Calculated properties

formula	case	theory	remark	result
am-In2O3	O atom (bonded to 4 In at 2.09 to 2.16 Å), defect-free, melt-quenched sample 4	r²SCAN with semicore states	such values missed their lab check; a learned potential made the glass	¹⁷O NMR quadrupolar coupling parameter C_Q 1.56 MHz
amorphous In-Ga-Zn oxide (In:Ga:Zn = 2:1:3)	O atom (bonded to 1 In and 3 Zn; 3.01 Å from the defect) at interstitial H (charge -1; as a hydroxyl; nearest metals Zn at 2.5 Å, Zn at 2.6 Å, In at 2.7 Å, In at 2.9 Å and Zn at 2.9 Å)	LAK on r²SCAN geometries	such values missed their lab check; a learned potential made the glass; it may ionize in a larger cell; metals trap two of the electrons, and in HSE06 such forms are almost never as stable as charge +1	¹⁷O NMR quadrupolar coupling parameter C_Q 3.65 MHz
amorphous phase of In-Ga-Zn-O with 1:3:2 cation stoichiometry	O atom (bonded to 1 In, 1 Ga and 1 Zn; to 1 In, 2 Ga and 1 Zn without the defect; 3.12 Å from the defect) at an O vacancy (charge 0; the missing O was bonded to 3 In and 1 Ga; nearest metals Ga at 1.7 Å, In at 2.2 Å, In at 2.5 Å, In at 2.6 Å and Zn at 3.1 Å)	HSE06 on r²SCAN geometries	such values missed their lab check; a learned potential made the glass	¹⁷O NMR quadrupolar coupling parameter C_Q 5.78 MHz
amorphous InZnO_x (In/Zn = 1/2)	O atom (bonded to 3 In and 1 Zn; 2.84 Å from the defect) at an O vacancy holding one H (charge +1; as H on metal; the missing O was bonded to 3 In and 1 Zn; nearest metals Zn at 2.1 Å, In at 2.1 Å, In at 2.6 Å, In at 3.1 Å and In at 3.2 Å)	r2SCAN	such values missed their lab check; a learned potential made the glass	¹⁷O NMR quadrupolar coupling parameter C_Q -1.91 MHz; quadrupolar asymmetry parameter ηQ 0.17
amorphous InGaO_x (In/Ga = 1/1)	O atom (bonded to 3 In and 1 Ga at 1.91 to 2.44 Å), defect-free, melt-quenched sample 1	LAK on r²SCAN geometries	such values missed their lab check; a learned potential made the glass	¹⁷O NMR quadrupolar coupling parameter C_Q -1.92 MHz
amorphous GaZnO_x (Ga/Zn = 2/1)	O atom (bonded to 3 Ga; to 3 Ga and 1 Zn without the defect; 3.31 Å from the defect) at an O vacancy (charge 0; the missing O was bonded to 1 Ga and 2 Zn; nearest metals Zn at 1.3 Å, Ga at 1.8 Å, Zn at 2.8 Å, Ga at 3.0 Å and Zn at 3.1 Å)	HSE06 on r²SCAN geometries	such values missed their lab check; a learned potential made the glass; includes a lasting rearrangement of the glass	¹⁷O NMR quadrupolar coupling parameter C_Q 3.71 MHz
am-InGaZnO4	O atom (bonded to 1 In, 1 Ga and 1 Zn; 3.46 Å from the defect) at an O vacancy (charge 0; the missing O was bonded to 2 Ga and 1 Zn; nearest metals Ga at 1.6 Å, Zn at 1.6 Å, Ga at 1.7 Å, Zn at 3.1 Å and In at 3.3 Å)	LAK on r²SCAN geometries	such values missed their lab check; a learned potential made the glass	¹⁷O NMR quadrupolar coupling parameter C_Q 4.01 MHz
amorphous phase of In-Ga-Zn-O with 4:1:1 cation stoichiometry	O atom (bonded to 1 In, 1 Ga and 2 Zn; to 1 In, 1 Ga and 1 Zn without the defect; 3.55 Å from the defect) at an O vacancy holding one H (charge -1; as H on metal; the missing O was bonded to 2 In and 1 Ga; nearest metals In at 1.7 Å, In at 1.8 Å, In at 2.1 Å, In at 3.0 Å and In at 3.6 Å)	r2SCAN	such values missed their lab check; a learned potential made the glass; it may ionize in a larger cell; metals trap two of the electrons, and in HSE06 such forms are almost never as stable as charge +1	¹⁷O NMR quadrupolar coupling parameter C_Q 2.58 MHz; quadrupolar asymmetry parameter ηQ 0.33
amorphous InZnO_x (In/Zn = 1/1)	O atom (bonded to 2 In and 1 Zn; to 3 In and 1 Zn without the defect; 1.60 Å from the defect) at interstitial H (charge +1; as a hydroxyl; nearest metals In at 2.3 Å, Zn at 2.5 Å, In at 2.6 Å, In at 2.6 Å and In at 2.9 Å)	r2SCAN	such values missed their lab check; a learned potential made the glass	¹⁷O NMR quadrupolar coupling parameter C_Q -3.66 MHz; quadrupolar asymmetry parameter ηQ 0.63
amorphous phase of In-Ga-Zn-O with 1:2:1 cation stoichiometry	O atom (bonded to 2 In, 1 Ga and 1 Zn; 2.91 Å from the defect) at an O vacancy holding two H (charge +2; as one H on metal and a hydroxyl; the missing O was bonded to 1 Ga and 3 Zn; nearest metals Zn at 1.8 Å, Zn at 1.9 Å, Zn at 2.1 Å, Ga at 2.4 Å and In at 3.4 Å)	HSE06 on r²SCAN geometries	such values missed their lab check; a learned potential made the glass	¹⁷O NMR quadrupolar coupling parameter C_Q 2.81 MHz
amorphous GaZnO_x (Ga/Zn = 1/1)	O atom (bonded to 4 Zn at 1.92 to 2.21 Å), defect-free, melt-quenched sample 2	r2SCAN	such values missed their lab check; a learned potential made the glass	¹⁷O NMR quadrupolar coupling parameter C_Q 3.38 MHz; quadrupolar asymmetry parameter ηQ 0.68
amorphous phase of In-Ga-Zn-O with 1:1:2 cation stoichiometry	O atom (neighbours Ga at 1.82 Å (which has 4 O), Zn at 1.92 Å (4 O), Zn at 1.95 Å (3 O); 3.47 Å from the defect) at an O vacancy (charge 0; the missing O was bonded to 2 In and 2 Zn; nearest metals Zn at 1.7 Å, In at 2.2 Å, In at 2.6 Å, Zn at 3.0 Å and Ga at 3.1 Å)	r2SCAN	such values missed their lab check; a learned potential made the glass	¹⁷O NMR quadrupolar coupling parameter C_Q 3.79 MHz; quadrupolar asymmetry parameter ηQ 0.68
amorphous phase of In-Ga-Zn-O with 3:1:1 cation stoichiometry	O atom (bonded to 1 In and 3 Zn; 2.67 Å from the defect) at an O vacancy (charge +2; the missing O was bonded to 1 In and 3 Zn; nearest metals Zn at 2.2 Å, Zn at 2.6 Å, In at 2.7 Å, Zn at 2.7 Å and Zn at 3.3 Å)	HSE06 on r²SCAN geometries	such values missed their lab check; a learned potential made the glass	¹⁷O NMR quadrupolar coupling parameter C_Q 2.11 MHz
amorphous phase of In-Ga-Zn-O with 3:1:2 cation stoichiometry	O atom (bonded to 1 In and 2 Ga at 1.86 to 2.11 Å), defect-free, melt-quenched sample 1	r2SCAN	such values missed their lab check; a learned potential made the glass	¹⁷O NMR quadrupolar coupling parameter C_Q 5.40 MHz; quadrupolar asymmetry parameter ηQ 0.13
amorphous InGaO_x (In/Ga = 3/1)	O atom (bonded to 4 In; to 3 In without the defect; 3.26 Å from the defect) at an O vacancy holding one H (charge -1; as H on metal; the missing O was bonded to 3 In and 1 Ga; nearest metals Ga at 1.3 Å, In at 1.7 Å, In at 2.6 Å, In at 2.6 Å and In at 3.7 Å)	HSE06 on r²SCAN geometries	such values missed their lab check; a learned potential made the glass; metals trap two of the electrons, and in HSE06 such forms are almost never as stable as charge +1	¹⁷O NMR quadrupolar coupling parameter C_Q -3.07 MHz
amorphous phase of In-Ga-Zn-O with 10:1:1 cation stoichiometry	O atom (bonded to 4 In at 2.08 to 2.37 Å), defect-free, melt-quenched sample 3	HSE06 on r²SCAN geometries	such values missed their lab check; a learned potential made the glass; the sign means little, as η is near 1	¹⁷O NMR quadrupolar coupling parameter C_Q 2.88 MHz
amorphous phase of In-Ga-Zn-O with 4:2:3 cation stoichiometry	O atom (bonded to 4 In at 2.18 to 2.21 Å), defect-free, melt-quenched sample 4	LAK on r²SCAN geometries	such values missed their lab check; a learned potential made the glass	¹⁷O NMR quadrupolar coupling parameter C_Q -1.44 MHz
amorphous In-Ga-Zn oxide (In:Ga:Zn = 2:2:1)	O atom (bonded to 1 In and 2 Ga at 1.82 to 2.23 Å), defect-free, quenched sample 3	HSE06 on r²SCAN geometries	such values missed their lab check; a learned potential made the glass	¹⁷O NMR quadrupolar coupling parameter C_Q 5.15 MHz
am-Ga2O3	O atom (bonded to 4 Ga; 3.35 Å from the defect) at an O vacancy holding one H (charge +1; as H on metal; the missing O was bonded to 3 Ga; nearest metals Ga at 1.7 Å, Ga at 2.5 Å, Ga at 2.6 Å, Ga at 3.6 Å and Ga at 3.6 Å)	r2SCAN	such values missed their lab check; a learned potential made the glass; includes a lasting rearrangement of the glass	¹⁷O NMR quadrupolar coupling parameter C_Q 2.77 MHz; quadrupolar asymmetry parameter ηQ 0.71
amorphous InGaO_x (In/Ga = 2/1)	O atom (bonded to 3 In at 2.05 to 2.10 Å), defect-free, melt-quenched sample 2	r2SCAN	such values missed their lab check; a learned potential made the glass	¹⁷O NMR quadrupolar coupling parameter C_Q 5.34 MHz; quadrupolar asymmetry parameter ηQ 0.48
amorphous In-Ga-Zn oxide (In:Ga:Zn = 1:1:4)	O atom (bonded to 2 In and 2 Zn; to 2 In and 1 Zn without the defect; 2.69 Å from the defect) at interstitial H (charge -1; as H on metal; nearest metals Zn at 1.7 Å, In at 1.9 Å, Zn at 2.5 Å, In at 2.9 Å and Zn at 3.2 Å)	r2SCAN	such values missed their lab check; a learned potential made the glass; usually not the lowest form at this charge	¹⁷O NMR quadrupolar coupling parameter C_Q -2.01 MHz; quadrupolar asymmetry parameter ηQ 0.67
amorphous InZnO_x (In/Zn = 1/5)	O atom (bonded to 1 In and 3 Zn at 1.98 to 2.11 Å), defect-free, melt-quenched sample 2	r²SCAN with semicore states	such values missed their lab check; a learned potential made the glass	¹⁷O NMR quadrupolar coupling parameter C_Q -2.50 MHz
amorphous phase of In-Ga-Zn-O with 2:1:1 cation stoichiometry	O atom (bonded to 4 In at 2.07 to 2.63 Å), defect-free, melt-quenched sample 5	LAK on r²SCAN geometries	such values missed their lab check; a learned potential made the glass	¹⁷O NMR quadrupolar coupling parameter C_Q 2.30 MHz
amorphous phase of In-Ga-Zn-O with 2:3:1 cation stoichiometry	O atom (bonded to 1 In, 2 Ga and 1 Zn at 1.86 to 2.49 Å), defect-free, melt-quenched sample 1	LAK on r²SCAN geometries	such values missed their lab check; a learned potential made the glass	¹⁷O NMR quadrupolar coupling parameter C_Q 2.92 MHz
amorphous phase of In-Ga-Zn-O with 5:1:6 cation stoichiometry	O atom (bonded to 1 In, 1 Ga and 1 Zn; to 2 In, 1 Ga and 1 Zn without the defect; 2.42 Å from the defect) at interstitial H (charge +1; as a hydroxyl; nearest metals In at 2.6 Å, In at 2.6 Å, In at 2.7 Å, In at 2.8 Å and Zn at 3.5 Å)	HSE06 on r²SCAN geometries	such values missed their lab check; a learned potential made the glass; includes a lasting rearrangement of the glass	¹⁷O NMR quadrupolar coupling parameter C_Q 5.41 MHz
amorphous In-Ga-Zn oxide (In:Ga:Zn = 3:2:1)	O atom (bonded to 2 In and 2 Ga; 3.45 Å from the defect) at an O vacancy (charge +2; the missing O was bonded to 2 In and 1 Zn; nearest metals In at 2.3 Å, In at 2.6 Å, Zn at 2.8 Å, Ga at 2.9 Å and Ga at 3.4 Å)	HSE06 on r²SCAN geometries	such values missed their lab check; a learned potential made the glass	¹⁷O NMR quadrupolar coupling parameter C_Q -3.17 MHz
amorphous In-Ga-Zn oxide (In:Ga:Zn = 1:3:6)	O atom (bonded to 1 In and 3 Zn; 2.73 Å from the defect) at an O vacancy holding one H (charge -1; as H on metal; the missing O was bonded to 1 Ga and 3 Zn; nearest metals Zn at 1.4 Å, Zn at 1.4 Å, Zn at 1.6 Å, Zn at 3.4 Å and Zn at 3.4 Å)	r2SCAN	such values missed their lab check; a learned potential made the glass; metals trap two of the electrons, and in HSE06 such forms are almost never as stable as charge +1	¹⁷O NMR quadrupolar coupling parameter C_Q 2.40 MHz; quadrupolar asymmetry parameter ηQ 0.36
amorphous InZnO_x (In/Zn = 2/1)	O atom (bonded to 3 In and 1 Zn; 3.73 Å from the defect) at interstitial H (charge +1; as a hydroxyl; nearest metals Zn at 2.7 Å, In at 2.7 Å, In at 2.9 Å, Zn at 3.0 Å and In at 3.2 Å)	HSE06 on r²SCAN geometries	such values missed their lab check; a learned potential made the glass; the sign means little, as η is near 1	¹⁷O NMR quadrupolar coupling parameter C_Q -2.41 MHz
amorphous phase of In-Ga-Zn-O with 5:1:3 cation stoichiometry	O atom (bonded to 1 In and 2 Zn; to 2 In and 2 Zn without the defect; 2.87 Å from the defect) at interstitial H (charge -1; as H on metal; nearest metals Zn at 1.7 Å, Ga at 1.7 Å, Zn at 2.8 Å, Zn at 2.9 Å and Ga at 3.1 Å)	HSE06 on r²SCAN geometries	such values missed their lab check; a learned potential made the glass; usually not the lowest form at this charge; includes a lasting rearrangement of the glass	¹⁷O NMR quadrupolar coupling parameter C_Q 4.46 MHz
amorphous In-Zn oxide (In:Zn = 1:3)	O atom (bonded to 1 In and 4 Zn at 1.99 to 2.44 Å), defect-free, quenched sample 4	LAK on r²SCAN geometries	such values missed their lab check; a learned potential made the glass	¹⁷O NMR quadrupolar coupling parameter C_Q 2.65 MHz
amorphous In-Ga oxide (In:Ga = 1:2)	O atom (bonded to 1 In and 2 Ga; 3.99 Å from the defect) at an O vacancy holding one H (charge -1; as H on metal; the missing O was bonded to 4 Ga; nearest metals Ga at 1.7 Å, Ga at 2.0 Å, Ga at 2.2 Å, Ga at 2.2 Å and Ga at 3.3 Å)	HSE06 on r²SCAN geometries	such values missed their lab check; a learned potential made the glass; it may ionize in a larger cell; metals trap two of the electrons, and in HSE06 such forms are almost never as stable as charge +1	¹⁷O NMR quadrupolar coupling parameter C_Q 4.97 MHz
amorphous Ga-Zn oxide (Ga:Zn = 5:1)	O atom (bonded to 4 Ga; 3.13 Å from the defect) at interstitial H (charge +1; as a hydroxyl; nearest metals Ga at 2.5 Å, Zn at 2.6 Å, Ga at 2.8 Å, Ga at 3.4 Å and Zn at 3.5 Å)	LAK on r²SCAN geometries	such values missed their lab check; a learned potential made the glass; includes a lasting rearrangement of the glass	¹⁷O NMR quadrupolar coupling parameter C_Q -1.22 MHz